Y4GaN5 in Immm, on the lattice of Sc4GaN5; DFT-HSE06 (remark: without LO-TO splitting); highest zone-center phonon: 783 cm⁻¹
Cu4RhW in F-43m, cubic; PET-OMAD-S (machine-learned potential); shear modulus (Hill average): 92.04 GPa; Young's modulus (Hill average): 243.0 GPa; elastic constant C11: 353.0 GPa; elastic constant C12: 160.8 GPa; elastic constant C44: 89.44 GPa; Poisson's ratio (Hill average): 0.320
YLa2C3O9F3 in Amm2, orthorhombic; SevenNet-0 (machine-learned potential); highest zone-centre vibration of the computed cell: 1453 cm⁻¹
CdHgZn4Se2Te4 in C2; DFT-PBEsol; bulk modulus: 51 GPa
SnSTe in P63mc, +2% uniaxial strain along [1-100]; r2SCAN+rVV10; density of states within about 0.2 eV of the Fermi level: 0.183 states/eV per atom
Al3In3NP5 in P3m1, trigonal, external pressure of 4.5 GPa; N12; volume: 19.7 Å³ per atom
BeZnS2 in P-4m2, at 6 GPa; DFT-PBEsol; lowest optical phonon at the zone centre (negative if imaginary): 139.5 cm⁻¹; mean lattice thermal conductivity at 300 K: 36.12 W/(m K); lattice thermal conductivity across the c axis at 300 K: 40.02 W/(m K); lattice thermal conductivity along the c axis at 300 K: 28.33 W/(m K); mean lattice thermal conductivity at 300 K with a single isotope of each element: 40.48 W/(m K)
Pd2HfMg in Fm-3m, cubic; DFT-PBEsol (remark: without LO-TO splitting); highest zone-center phonon: 267 cm⁻¹
Sc2GeTe in R3m, rhombohedral; DFT-r2SCAN; density of states within about 0.2 eV of the Fermi level: 0.181 states/eV per atom; mean Fermi velocity: 3.953 10⁵ m/s; Drude plasma energy (mean over directions): 1.831 eV; Drude plasma energy (in the basal plane): 1.580 eV; Drude plasma energy (along c): 2.251 eV; resistivity times mean free path, ρλ (mean over directions): 69.60 10⁻¹⁶ Ω m²
CaLi2OS in P4/mmm, tetragonal; DFT-PBEsol; bulk modulus: 70 GPa
hexagonal La2O3, +1.5% strain along [1-100], no Poisson relaxation; WC; energy relative to the unstrained cell: 2.406 meV/atom; uniaxial stress, positive in tension: 3.143 GPa
K2SbBr5 in C2, monoclinic; r2SCAN+D3(BJ); electron effective mass: 0.51 electron masses
BiInO4 in Cmmm, orthorhombic; DFT-r2SCAN; shear modulus (Hill average): 65.30 GPa; Young's modulus (Hill average): 172.1 GPa; Poisson's ratio (Hill average): 0.318; longitudinal speed of sound in a polycrystal: 5.534 km/s; transverse speed of sound in a polycrystal: 2.860 km/s; elastic Debye temperature: 400.9 K
AlNiCu2 in Pmm2; DFT-PBEsol; density of states within about 0.2 eV of the Fermi level: 0.391 states/eV per atom; mean Fermi velocity: 5.960 10⁵ m/s; shear modulus (Hill average): 58.03 GPa; Young's modulus (Hill average): 156.0 GPa; Drude plasma energy (mean over directions): 6.284 eV; resistivity times mean free path, ρλ (mean over directions): 8.820 10⁻¹⁶ Ω m²
TaBiO5 in C2/c; DFT-PBEsol; electron effective mass: 1.40 electron masses
ZnCd3Mg2O6 in C2, monoclinic; DFT-HSE06; density: 4.455 g/cm³; mean distance to the nearest neighbour: 2.024 Å; lattice constant a: 8.267 Å; lattice constant b: 8.368 Å; lattice constant c: 5.898 Å; β of the conventional cell: 91.08 °
Sc3SbBi2 in P-3m1; DFT-r2SCAN; formation energy: -0.95 eV per atom
Pd3Rb2Se4 in Fmmm, orthorhombic; AM05; electron effective mass: 0.72 electron masses
RbLuO2 in R-3m, rhombohedral; DD-RSH-CAM; calculated smallest direct gap: 3.284 eV
GaAgCl3Br in P1, triclinic; SevenNet-0+D3(BJ) (machine-learned potential); formation energy: -1.01 eV per atom
CdScSbTe in R3m; DFT (LDA) (remark: doubtful); hole mass (harmonic mean over directions): 1.359 m_e
BaZnGa3 in I4mm; r2SCAN+SOC; density of states within about 0.2 eV of the Fermi level: 0.369 states/eV per atom
B2PAs in P-4m2, tetragonal; r2SCAN+D3(BJ); volume: 12.5 Å³ per atom
SrSbAsO6 in P312, trigonal; PET-OMAD-S+D3(BJ) (machine-learned potential); shear modulus (Hill average): 49.69 GPa; Young's modulus (Hill average): 129.1 GPa; elastic constant C11: 247.5 GPa; elastic constant C12: 113.3 GPa; elastic constant C13: 58.72 GPa; elastic constant C33: 112.2 GPa